{"formula": "the reaction Al(CH3)2* + MoO2F2* → Al(CH3)2F* + MoO2F* on Mo(110)", "xc": "RPBE//rev-vdW-DF2", "remark": "this method puts whole depositions too far uphill; a pose with a barely broken bond is lower", "reaction energy (each species adsorbed separately) [eV]": -0.58}
{"formula": "W(110) with 8.0×10¹⁴ cm⁻² F adsorbed on the terrace", "case": "etch step *WO2 + *F → WO2F(g) (the W is an adatom, and takes F from the terrace), simulation cell with a 1.13 nm² cross-section parallel to the surface", "xc": "rev-vdW-DF2//r2SCAN+rVV10", "remark": "not checked against measurements; the open-shell product is less sure", "reaction energy (to the separated products) [eV]": 4.18, "desorption energy of the gaseous product [eV]": 4.21, "desorption energy of the gaseous product (from its lowest adsorbed form found) [eV]": 4.52}
{"formula": "decomposition SiClF* → SiCl* + F* over Si-terminated IrSi(011), indexed with b < a < c", "xc": "RPBE//rev-vdW-DF2", "remark": "not checked against measurements", "reaction energy (each species adsorbed separately) [eV]": -0.12}
{"formula": "elementary step CHOH* + * → HCO* + H* on Mo3Si(110) with Si termination", "xc": "rev-vdW-DF2", "remark": "not checked against measurements", "reaction energy (each species adsorbed separately) [eV]": -0.06}
{"formula": "the reaction AlH(CH3)* → AlH* + CH3* on Al-terminated RuAl(100)", "xc": "r2SCAN+rVV10//rev-vdW-DF2", "remark": "this method puts whole depositions too far uphill", "reaction energy (each species adsorbed separately) [eV]": 0.44}
{"formula": "surface reaction H2O_ads + Cl_ads → HCl_ads + OH_ads on Si-terminated TaSi2(10-12)", "xc": "RPBE//rev-vdW-DF2", "remark": "not checked against measurements", "reaction energy (each species adsorbed separately) [eV]": 0.31}
{"formula": "amorphous Al2O3 with 7.2 OH/nm²", "case": "reaction O-H* + Mo(NtBu)2(NMe2)2 → O-Mo(NtBu)2(NMe2)* + HNMe2 (Mo(NtBu)2(NMe2)2 = bis(tert-butylimido)bis(dimethylamido)molybdenum) at a full inhibitor layer of bis(dimethylamino)dimethylsilane (bound by SiMe2(NMe2)2 + H* → SiC4H12N* + C2H7N; 1.8 per nm²), less one molecule per cell,, cell footprint 1.11 nm²", "xc": "r2SCAN+rVV10", "remark": "not checked against measurements; one patch of a glass that a learned potential made; the slab has a lower form", "reaction energy (from the separated reactants to the adsorbed products) [eV]": -1.59, "reaction energy (from the separated reactants to the separated products) [eV]": -1.41}
{"formula": "surface reaction SiCl3I_ad → SiCl3_ad + I_ad on Si-precovered, Si-terminated C54-TiSi2(111) (8.8 Si_ad nm⁻²)", "case": "1.36 nm² of surface per periodic cell", "xc": "r2SCAN+rVV10//rev-vdW-DF2", "remark": "not checked against measurements", "reaction energy (each species adsorbed separately) [eV]": -0.91}